Calculations on In4NPAs2 (space group P-42m) with HSE12s yield a density of electronic states g(E) within roughly 0.2 eV on either side of the Fermi level of 0.033 states/eV per atom, a VRH shear modulus G of 35.00 GPa, a Hill-averaged Young's modulus of 91.11 GPa, a single-crystal elastic constant C11 of 109.5 GPa, a single-crystal elastic constant C12 of 60.46 GPa and a single-crystal elastic constant C13 of 59.96 GPa.